Simulation summary

compound & space group & system & theory & remark & result \\
\hline
m-zirconia & - & oxygen-site carbon complexed with zirconium-site yttrium, charge state +2, total spin 1/2, O site with CN = 3 (avg. O–Zr 2.09 Å), point group ≈ C1 & r2SCAN on HSE06 geometries & - & total spin population on the C atoms 0.51 electrons; total spin population on the O atoms 0.29 electrons; total spin population on the Y atoms 0.00 electrons; total spin population on the Zr atoms 0.21 electrons \\
4H-SiC & P63mc & S on C's site next to interstitial C, 4H polytype, charge +1, spin 1/2, on the hexagonal site of C, about C1 symmetry & DD-PBE0 on HSE06 geometries & - & total spin population on the C atoms 0.79 electrons; total spin population on the S atoms 0.02 electrons; total spin population on the Si atoms 0.19 electrons \\
diamond (carbon) & - & iridium substitutional, q = 0, S = 1/2, approximately C_3v symmetry & r2SCAN on HSE06 geometries & - & total spin population on the C atoms 0.72 electrons; total spin population on the Ir atoms 0.28 electrons \\
ordered Hf₀.₅Zr₀.₅O₂ & Pc, No. 7 & oxygen-site carbon complexed with hafnium-site tungsten, polar orthorhombic phase, alternating Hf/Zr (001) layers, charge state -1, S = 1/2, O site coordinated by 1 Hf and 2 Zr (average distance 2.11 Å), approximately C1 symmetry & HSE06 & - & total spin population on the C atoms -0.07 electrons; total spin population on the Hf atoms 0.01 electrons; total spin population on the O atoms 0.20 electrons; total spin population on the W atoms 0.83 electrons; total spin population on the Zr atoms 0.03 electrons \\
HfO₂ (hafnium oxide) & Pca2₁, No. 29 & oxygen-site carbon complexed with oxygen-site nitrogen, q = 0, S = 1/2, 4-fold and 4-fold coordinated O sites with mean Hf–O distances of 2.18 and 2.18 Å, approximate C1 symmetry & PBEsol on HSE06 geometries & the electron may be partly the host's own & total spin population on the C atoms 0.49 electrons; total spin population on the Hf atoms 0.19 electrons; total spin population on the N atoms 0.16 electrons; total spin population on the O atoms 0.17 electrons \\
beta-silicon nitride & P6₃/m, No. 176 & silicon-site carbon complexed with silicon-site titanium, charge state -1, total spin 1/2, point group approx. Cs & HSE06 & - & total spin population on the C atoms 0.01 electrons; total spin population on the N atoms 0.08 electrons; total spin population on the Si atoms 0.04 electrons; total spin population on the Ti atoms 0.87 electrons \\